Relaxed structures from a DFT study of the reaction O-TiCl3* + H2O → O-TiCl2(OH)* + HCl (co-reactant's ligand exchange; following O-H* + TiCl4 → O-TiCl3* + HCl; the grafted Ti is bonded to two O of the surface) on hydroxylated monoclinic HfO2(-111), with 2.3 terminal OH and 2.3 bridging OH per nm²

They can include metastable forms, forms that only their symmetry keeps from distorting, and reference structures, such as a clean host or a free molecule. Many lattices were held, and may come from another functional. Learned potentials proposed many of the starting structures, and made any amorphous part.

A slab (2 Cl, 12 H, 36 Hf, 79 O and 1 Ti atoms), relaxed in r2SCAN+rVV10 with the first 45 atoms held:
130
Lattice="11.8704 0 0 -4.9449 11.0328 0 0 0 27.5" pbc="T T F"
H 5.751 0.775 6.004
H 0.148 4.439 6
H 6.411 8.122 6.001
O 6.536 0.742 6.556
O 0.933 4.409 6.553
O 7.196 8.091 6.554
H 7.313 2.317 6.789
H 1.708 5.995 6.787
H -3.897 9.674 6.787
O 7.827 3.063 7.194
O 2.221 6.74 7.193
O -3.384 10.418 7.194
O 10.59 0.437 7.717
O 4.985 4.115 7.717
O -0.62 7.793 7.717
O 4.18 0.523 7.891
O -1.425 4.201 7.891
O 4.84 7.878 7.891
O 1.743 1.992 8.309
Hf 9.5 2.307 8.263
O 8.008 5.67 8.308
Hf 3.895 5.984 8.263
O 2.403 9.348 8.307
Hf -1.71 9.662 8.263
Hf 6.26 0.164 8.485
O 8.253 0.694 8.528
Hf 3.756 2.563 8.468
Hf 0.655 3.841 8.484
O 2.648 4.372 8.528
Hf -1.849 6.241 8.467
Hf 6.92 7.519 8.484
O -2.957 8.05 8.527
Hf 4.416 9.918 8.467
Hf 0.508 0.409 8.787
Hf 6.774 4.087 8.787
Hf 1.168 7.764 8.787
O 5.817 2.116 9.188
O 0.213 5.793 9.187
O 6.478 9.47 9.187
O -0.556 2.245 9.378
O 5.71 5.923 9.378
O 0.104 9.6 9.378
O 8.502 3.201 9.728
O 2.897 6.879 9.728
O -2.708 10.556 9.728
O 3.698 2.763 10.43
O -1.912 6.449 10.437
O 4.364 10.117 10.436
O 6.605 0.143 10.783
O 1.003 3.825 10.78
O 7.284 7.513 10.802
O 0.211 0.287 10.944
O 6.476 3.982 10.937
O 0.862 7.661 10.941
Hf 5.492 1.978 11.287
Hf -0.126 5.663 11.305
Hf 6.154 9.331 11.293
Hf -0.268 2.275 11.531
Hf 5.999 5.965 11.54
O 4.221 0.415 11.617
O -1.384 4.081 11.607
O 4.885 7.773 11.608
Hf 0.384 9.637 11.578
O 9.625 1.672 11.663
Hf 8.511 3.485 11.748
O 4.021 5.372 11.669
Hf 2.899 7.181 11.747
O -1.594 9.035 11.692
Hf -2.69 10.849 11.753
Hf 8.356 0.116 11.978
Hf 2.753 3.809 11.962
Hf -2.822 7.448 12.019
O 1.776 1.793 12.344
O 8.036 5.471 12.366
O 2.415 9.161 12.352
O 7.229 1.939 12.489
O 1.631 5.639 12.489
O -3.972 9.3 12.55
O 4.555 3.028 12.82
O 5.208 10.346 12.849
O -1.07 6.647 12.858
O -0.282 2.518 13.557
O 5.993 6.238 13.574
O 0.343 9.897 13.617
O 8.791 3.476 13.887
O 3.204 7.205 13.903
O 2.416 3.691 14.041
O -2.391 10.884 13.951
O 3.09 11.023 14.074
O -3.142 7.335 14.154
Hf 1.468 1.702 14.486
Hf 7.734 5.337 14.494
Hf 2.1 9.044 14.493
O 5.595 1.429 14.739
O -0.014 5.041 14.744
Hf -3.649 9.315 14.743
Hf 7.591 1.925 14.799
Hf 4.492 3.267 14.774
Hf 1.982 5.613 14.782
O 6.265 8.758 14.796
Hf 5.134 10.568 14.811
Hf -1.097 6.795 14.912
O 0.899 7.436 14.947
O 0.238 0.098 14.987
Hf -1.275 3.423 15.028
O 6.511 3.781 14.986
Hf 4.988 7.154 15.03
Hf -0.591 10.934 15.132
O 9.664 1.553 15.411
O 4.051 5.271 15.396
O 3.262 1.768 15.489
O 9.497 5.203 15.544
O -1.556 8.969 15.496
O 3.919 9.013 15.551
O 0.423 2.706 16.077
O 6.669 6.362 16.098
O 1.141 10.077 16.061
H 0.937 3.465 16.474
H 1.639 10.792 16.535
H 7.182 7.044 16.568
O 7.309 1.371 16.731
O 1.692 4.997 16.703
O -3.727 8.776 16.789
O -1.149 7.091 17.065
H 8.078 1.363 17.309
H 2.465 4.962 17.274
Ti -2.104 8.746 17.4
H -1.175 6.401 17.735
Cl -1.326 10.928 17.714
Cl -2.297 8.218 19.585

A slab (2 Cl, 12 H, 36 Hf, 79 O and 1 Ti atoms), relaxed in r2SCAN+rVV10 with the first 45 atoms held:
130
Lattice="11.8704 0 0 -4.9449 11.0328 0 0 0 27.5" pbc="T T F"
H 5.751 0.775 6.004
H 0.148 4.439 6
H 6.411 8.122 6.001
O 6.536 0.742 6.556
O 0.933 4.409 6.553
O 7.196 8.091 6.554
H 7.313 2.317 6.789
H 1.708 5.995 6.787
H -3.897 9.674 6.787
O 7.827 3.063 7.194
O 2.221 6.74 7.193
O -3.384 10.418 7.194
O 10.59 0.437 7.717
O 4.985 4.115 7.717
O -0.62 7.793 7.717
O 4.18 0.523 7.891
O -1.425 4.201 7.891
O 4.84 7.878 7.891
O 1.743 1.992 8.309
Hf 9.5 2.307 8.263
O 8.008 5.67 8.308
Hf 3.895 5.984 8.263
O 2.403 9.348 8.307
Hf -1.71 9.662 8.263
Hf 6.26 0.164 8.485
O 8.253 0.694 8.528
Hf 3.756 2.563 8.468
Hf 0.655 3.841 8.484
O 2.648 4.372 8.528
Hf -1.849 6.241 8.467
Hf 6.92 7.519 8.484
O -2.957 8.05 8.527
Hf 4.416 9.918 8.467
Hf 0.508 0.409 8.787
Hf 6.774 4.087 8.787
Hf 1.168 7.764 8.787
O 5.817 2.116 9.188
O 0.213 5.793 9.187
O 6.478 9.47 9.187
O -0.556 2.245 9.378
O 5.71 5.923 9.378
O 0.104 9.6 9.378
O 8.502 3.201 9.728
O 2.897 6.879 9.728
O -2.708 10.556 9.728
O 3.696 2.755 10.428
O -1.908 6.452 10.438
O 4.364 10.126 10.436
O 6.607 0.143 10.787
O 1.002 3.825 10.778
O 7.283 7.517 10.799
O 0.209 0.29 10.942
O 6.474 3.98 10.936
O 0.862 7.661 10.942
Hf 5.496 1.976 11.285
Hf -0.121 5.66 11.301
Hf 6.15 9.336 11.292
Hf -0.27 2.276 11.537
Hf 5.999 5.965 11.538
O 4.224 0.412 11.625
O -1.385 4.084 11.602
O 4.884 7.772 11.599
Hf 0.386 9.635 11.585
O 9.625 1.674 11.675
O 4.023 5.368 11.669
Hf 2.901 7.179 11.745
O -1.593 9.035 11.692
Hf 8.51 3.485 11.75
Hf -2.688 10.851 11.751
Hf 8.353 0.117 11.989
Hf 2.753 3.807 11.957
Hf -2.831 7.455 12.009
O 1.775 1.789 12.346
O 2.423 9.16 12.349
O 8.036 5.472 12.354
O 7.227 1.941 12.495
O 1.63 5.638 12.484
O -3.972 9.31 12.542
O 4.553 3.016 12.814
O -1.066 6.651 12.863
O 5.2 10.339 12.852
O -0.268 2.547 13.559
O 5.994 6.248 13.568
O 0.353 9.875 13.624
O 8.791 3.494 13.895
O 3.208 7.202 13.898
O 2.424 3.693 14.031
O -2.378 10.885 13.961
O -3.158 7.339 14.128
O 3.074 11.017 14.091
Hf 1.467 1.708 14.489
Hf 7.735 5.344 14.484
Hf 2.109 9.033 14.487
O -0.003 5.037 14.744
Hf -3.645 9.309 14.738
O 5.593 1.437 14.785
Hf 7.608 1.936 14.815
Hf 4.49 3.277 14.763
Hf 1.985 5.608 14.784
O 6.276 8.755 14.802
Hf 5.137 10.569 14.814
Hf -1.094 6.802 14.88
O 0.245 0.098 14.968
Hf -1.271 3.432 15.04
O 6.503 3.79 14.966
Hf 4.992 7.157 15.031
O 0.908 7.426 14.962
Hf -0.598 10.94 15.134
O 9.687 1.537 15.34
O 4.062 5.274 15.394
O 3.256 1.795 15.52
O 9.504 5.243 15.519
O -1.536 8.885 15.476
O 3.923 9.002 15.552
O 0.425 2.7 16.082
O 6.672 6.36 16.099
O 1.152 10.061 16.073
H 0.94 3.462 16.479
H 7.19 7.024 16.585
H 1.683 10.681 16.604
O 1.723 4.954 16.692
O 7.473 1.627 16.79
O -3.707 8.842 16.798
O -1.382 10.742 17.122
H 6.738 1.924 17.332
H 2.493 4.941 17.268
Ti -2.085 8.942 17.4
Cl -0.966 6.913 17.599
H 3.275 0.444 17.673
Cl -2.303 9.317 19.611

A slab (2 Cl, 12 H, 36 Hf, 79 O and 1 Ti atoms), relaxed in r2SCAN+rVV10 with the first 45 atoms held:
130
Lattice="11.8704 0 0 -4.9449 11.0328 0 0 0 27.5" pbc="T T F"
H 5.751 0.775 6.004
H 0.148 4.439 6
H 6.411 8.122 6.001
O 6.536 0.742 6.556
O 0.933 4.409 6.553
O 7.196 8.091 6.554
H 7.313 2.317 6.789
H 1.708 5.995 6.787
H -3.897 9.674 6.787
O 7.827 3.063 7.194
O 2.221 6.74 7.193
O -3.384 10.418 7.194
O 10.59 0.437 7.717
O 4.985 4.115 7.717
O -0.62 7.793 7.717
O 4.18 0.523 7.891
O -1.425 4.201 7.891
O 4.84 7.878 7.891
O 1.743 1.992 8.309
Hf 9.5 2.307 8.263
O 8.008 5.67 8.308
Hf 3.895 5.984 8.263
O 2.403 9.348 8.307
Hf -1.71 9.662 8.263
Hf 6.26 0.164 8.485
O 8.253 0.694 8.528
Hf 3.756 2.563 8.468
Hf 0.655 3.841 8.484
O 2.648 4.372 8.528
Hf -1.849 6.241 8.467
Hf 6.92 7.519 8.484
O -2.957 8.05 8.527
Hf 4.416 9.918 8.467
Hf 0.508 0.409 8.787
Hf 6.774 4.087 8.787
Hf 1.168 7.764 8.787
O 5.817 2.116 9.188
O 0.213 5.793 9.187
O 6.478 9.47 9.187
O -0.556 2.245 9.378
O 5.71 5.923 9.378
O 0.104 9.6 9.378
O 8.502 3.201 9.728
O 2.897 6.879 9.728
O -2.708 10.556 9.728
O 3.696 2.757 10.43
O -1.908 6.45 10.439
O 4.362 10.118 10.435
O 6.604 0.143 10.783
O 1.003 3.824 10.781
O 7.282 7.512 10.798
O 0.21 0.289 10.941
O 6.476 3.981 10.936
O 0.862 7.661 10.94
Hf 5.492 1.976 11.287
Hf -0.122 5.662 11.303
Hf 6.154 9.333 11.292
Hf -0.269 2.275 11.534
Hf 5.998 5.964 11.537
O 4.223 0.412 11.625
O -1.383 4.084 11.607
O 4.884 7.773 11.606
Hf 0.384 9.636 11.579
O 9.624 1.675 11.664
Hf 8.511 3.486 11.748
O 4.021 5.37 11.667
Hf 2.899 7.182 11.746
O -1.593 9.033 11.685
Hf -2.691 10.846 11.755
Hf 8.356 0.117 11.977
Hf 2.754 3.808 11.962
Hf -2.83 7.455 12.012
O 1.774 1.786 12.349
O 8.038 5.473 12.36
O 2.414 9.163 12.352
O 7.229 1.94 12.491
O 1.631 5.639 12.486
O -3.974 9.304 12.539
O 4.557 3.026 12.818
O 5.207 10.351 12.844
O -1.063 6.657 12.865
O -0.283 2.528 13.559
O 5.994 6.238 13.568
O 0.334 9.875 13.624
O 8.792 3.482 13.891
O 3.205 7.206 13.901
O 2.418 3.689 14.036
O -2.387 10.863 13.96
O -3.147 7.347 14.135
O 3.088 11.021 14.072
Hf 1.464 1.698 14.488
Hf 7.729 5.339 14.486
Hf 2.103 9.042 14.494
O 5.593 1.417 14.746
O -0.009 5.047 14.742
Hf 7.592 1.923 14.798
Hf 4.492 3.259 14.772
Hf 1.986 5.608 14.781
O 6.262 8.757 14.774
Hf -3.647 9.306 14.755
Hf 5.136 10.57 14.806
Hf -1.095 6.816 14.889
O 0.236 0.097 14.983
Hf -1.271 3.44 15.03
O 6.511 3.777 14.984
Hf 4.989 7.156 15.024
O 0.905 7.435 14.953
Hf -0.592 10.916 15.14
O 9.664 1.557 15.405
O 4.062 5.268 15.384
O 3.259 1.762 15.48
O 9.498 5.244 15.515
O -1.569 8.926 15.559
O 3.923 9.013 15.552
O 0.421 2.706 16.074
O 6.668 6.365 16.093
O 1.15 10.072 16.063
H 0.941 3.462 16.473
H 1.647 10.793 16.529
H 7.176 7.047 16.569
O 7.316 1.366 16.732
O 1.729 4.955 16.689
O -3.787 8.804 16.795
H 2.511 4.913 17.247
H 8.096 1.353 17.294
Ti -2.2 8.823 17.513
Cl -0.905 6.859 17.56
Cl -1.304 10.978 17.708
O -2.533 8.661 19.279
H -2.011 8.482 20.065
